{"formula": "Ga2Co2Y", "sg": "No. 139", "case": "(100) slab, 4.0-Å-thick slab", "xc": "HSEsol", "remark": "doubtful: it includes the strain energy of another functional's geometry", "surface formation energy [J m-2]": 1.32}
{"formula": "In2AsSb", "sg": "I-42d", "case": "(110) surface, 13.4 Å film", "xc": "hybrid DFT (HSE06)", "remark": "doubtful: it includes the strain energy of another functional's geometry", "surface formation energy [J m-2]": 0.46}
{"formula": "Sc3Si", "sg": "No. 62", "case": "(010) slab, 12.6-Å-thick slab", "xc": "DFT-PBEsol", "surface formation energy [J m-2]": 1.51}
{"formula": "Ta2IrAl3", "sg": "P63/mmc", "case": "(10-10) surface, 13.3 Å film", "xc": "DFT (r2SCAN)", "surface formation energy [J m-2]": 2.03}
{"formula": "HfZr2N", "sg": "Cmc21", "case": "(100) surface, 8.0 Å film", "xc": "rev-vdW-DF2", "remark": "doubtful: it includes the strain energy of another functional's geometry", "surface formation energy [J m-2]": 2.30}
{"formula": "ZrNiSi", "sg": "P4/nmm", "case": "(001) surface, 12.7 Å film", "xc": "TM", "remark": "doubtful: it includes the strain energy of another functional's geometry", "surface formation energy [J m-2]": 2.04}
{"formula": "CuAg3", "sg": "No. 129", "case": "(001) slab, 15.3-Å-thick slab", "xc": "DFT-PBEsol", "surface formation energy [J m-2]": 1.12}
{"formula": "SrNiCu2", "sg": "R-3m", "case": "(10-10) surface, 4.7 Å film", "xc": "WC", "surface formation energy [J m-2]": 1.45}
{"formula": "D019 Ir3W", "case": "(10-11) slab, 12.9-Å-thick slab", "xc": "DFT (LDA)", "remark": "doubtful: it includes the strain energy of another functional's geometry", "surface formation energy [J m-2]": 4.21}
{"formula": "CrScAs2", "sg": "No. 166", "case": "(11-20) slab, 3.8-Å-thick slab", "xc": "DFT (LDA)", "remark": "doubtful: it includes the strain energy of another functional's geometry", "surface formation energy [J m-2]": 1.45}
{"formula": "CsRbPdSe2", "sg": "Imm2", "case": "(010) surface, 11.4 Å film", "xc": "r2SCAN+SOC", "remark": "doubtful: it includes the strain energy of another functional's geometry", "surface formation energy [J m-2]": 0.45}
{"formula": "CrIr3", "sg": "Pm-3m", "case": "(111) surface, 4.4 Å film", "xc": "DFT-PBEsol", "surface formation energy [J m-2]": 2.78}
{"formula": "TiW2AgAl5", "sg": "Fmm2", "case": "(010) surface, 20.2 Å film", "xc": "WC", "remark": "doubtful: it includes the strain energy of another functional's geometry", "surface formation energy [J m-2]": 1.88}
{"formula": "AlCsTe2", "sg": "No. 140", "case": "(100) slab, 9.0-Å-thick slab", "xc": "DFT-PBEsol", "surface formation energy [J m-2]": 0.18}
{"formula": "Rh4MgSe8", "sg": "No. 216", "case": "(001) slab, 10.4-Å-thick slab", "xc": "DFT (LDA)", "remark": "doubtful: it includes the strain energy of another functional's geometry", "surface formation energy [J m-2]": 0.54}
{"formula": "Fr2PdH6", "sg": "Fm-3m", "case": "(110) surface, 12.8 Å film", "xc": "PET-MAD-S 1.6 (machine-learned potential)", "surface formation energy [J m-2]": 0.16}